compound & symmetry & functional & remark & result \\
\hline
rhombohedral Zr₃NbC₄ & R3̄m & r2SCAN & - & elongation of the Wulff shape 1; flatness of the equilibrium crystal habit 1; area-weighted mean surface energy from the Wulff construction 1.58 J/m²; 5 nm particle formation energy -0.737 eV per atom; Wadell sphericity of the Wulff polyhedron 0.81 \\
tetragonal La₂YAs₂ & P4/mbm & r2SCAN & - & elongation of the Wulff shape 1.22; flatness of the equilibrium crystal habit 1; proportion of the equilibrium particle surface occupied by the dominant facet type 32 %; area-weighted mean surface energy from the Wulff construction 0.89 J/m²; 5 nm particle formation energy -1.233 eV per atom; Wadell sphericity of the Wulff polyhedron 0.95 \\
CeScSb & I4/mmm & r2SCAN & - & elongation of the Wulff shape 1 \\
Ruddlesden-Popper strontium orthotitanate & I4/mmm & r2SCAN & - & elongation of the Wulff shape 1; flatness of the equilibrium crystal habit 1.25; proportion of the equilibrium particle surface occupied by the dominant facet type 38 %; area-weighted mean surface energy from the Wulff construction 0.957 J/m²; 5 nm particle formation energy -3.235 eV per atom; Wadell sphericity of the Wulff polyhedron 0.88 \\
LiEr3Ir2 & P-3m1 & r2SCAN & with most of the surface rearranged & elongation of the Wulff shape 1; flatness of the equilibrium crystal habit 1.011; proportion of the equilibrium particle surface occupied by the dominant facet type 28 %; area-weighted mean surface energy from the Wulff construction 1.25 J/m²; 5 nm particle formation energy -0.623 eV per atom; Wadell sphericity of the Wulff polyhedron 0.96 \\
orthorhombic Sc₅Sb₂Se & Pnma & r2SCAN+rVV10 & - & elongation of the Wulff shape 1.09; flatness of the equilibrium crystal habit 1.05; proportion of the equilibrium particle surface occupied by the dominant facet type 38 %; area-weighted mean surface energy from the Wulff construction 1.197 J/m²; 5 nm particle formation energy -0.937 eV per atom; Wadell sphericity of the Wulff polyhedron 0.94 \\
tetragonal Cu₄SiP₈ & I4₁/a & r2SCAN+rVV10 & - & elongation of the Wulff shape 1; flatness of the equilibrium crystal habit 1.04; proportion of the equilibrium particle surface occupied by the dominant facet type 29 %; area-weighted mean surface energy from the Wulff construction 1.04 J/m²; 5 nm particle formation energy -0.051 eV per atom; Wadell sphericity of the Wulff polyhedron 0.957 \\
HgZnSn2Sb4 & I-4 & r2SCAN+rVV10 & - & elongation of the Wulff shape 1.14; flatness of the equilibrium crystal habit 1; proportion of the equilibrium particle surface occupied by the dominant facet type 24 %; area-weighted mean surface energy from the Wulff construction 0.57 J/m²; 5 nm particle formation energy 0.124 eV per atom; Wadell sphericity of the Wulff polyhedron 0.97 \\
Lu2MgS4 & Fd-3m & r2SCAN & - & elongation of the Wulff shape 1; flatness of the equilibrium crystal habit 1; area-weighted mean surface energy from the Wulff construction 0.747 J/m²; 5 nm particle formation energy -2.008 eV per atom; Wadell sphericity of the Wulff polyhedron 0.91 \\
hexagonal tantalum monosulfide (TaS) & P6̄m2 & r2SCAN & with most of the surface rearranged & elongation of the Wulff shape 1; flatness of the equilibrium crystal habit 1.08; proportion of the equilibrium particle surface occupied by the dominant facet type 72 %; area-weighted mean surface energy from the Wulff construction 0.68 J/m²; 5 nm particle formation energy -0.716 eV per atom; Wadell sphericity of the Wulff polyhedron 0.93 \\
tetragonal Sc₄GeSe₃ & I4/mmm & r2SCAN & - & elongation of the Wulff shape 1.05; flatness of the equilibrium crystal habit 1; area-weighted mean surface energy from the Wulff construction 0.63 J/m²; 5 nm particle formation energy -1.545 eV per atom; Wadell sphericity of the Wulff polyhedron 0.81 \\
tetragonal KRh₂P₂ & I4/mmm & r2SCAN & - & elongation of the Wulff shape 1; flatness of the equilibrium crystal habit 2.42; proportion of the equilibrium particle surface occupied by the dominant facet type 39.3 %; area-weighted mean surface energy from the Wulff construction 0.69 J/m²; 5 nm particle formation energy -0.728 eV per atom; Wadell sphericity of the Wulff polyhedron 0.83 \\
orthorhombic barium monosilicide (BaSi) & Cmcm & r2SCAN+rVV10 & - & elongation of the Wulff shape 1.28; flatness of the equilibrium crystal habit 1.34; proportion of the equilibrium particle surface occupied by the dominant facet type 48 %; area-weighted mean surface energy from the Wulff construction 0.549 J/m²; 5 nm particle formation energy -0.408 eV per atom; Wadell sphericity of the Wulff polyhedron 0.85 \\
tetragonal Y₄TaN₅ & I4 & r2SCAN & - & elongation of the Wulff shape 1; flatness of the equilibrium crystal habit 1.07; proportion of the equilibrium particle surface occupied by the dominant facet type 64 %; area-weighted mean surface energy from the Wulff construction 1.195 J/m²; 5 nm particle formation energy -1.627 eV per atom; Wadell sphericity of the Wulff polyhedron 0.82 \\
rhombohedral UHf₄C₅ & R3̄m & r2SCAN & - & elongation of the Wulff shape 1.01; flatness of the equilibrium crystal habit 1; area-weighted mean surface energy from the Wulff construction 1.71 J/m²; 5 nm particle formation energy -0.704 eV per atom; Wadell sphericity of the Wulff polyhedron 0.81 \\
tetragonal BaCd₃Ga & I4mm & r2SCAN+rVV10 & - & elongation of the Wulff shape 1; flatness of the equilibrium crystal habit 1.03; proportion of the equilibrium particle surface occupied by the dominant facet type 37 %; area-weighted mean surface energy from the Wulff construction 0.84 J/m²; 5 nm particle formation energy -0.187 eV per atom; Wadell sphericity of the Wulff polyhedron 0.96 \\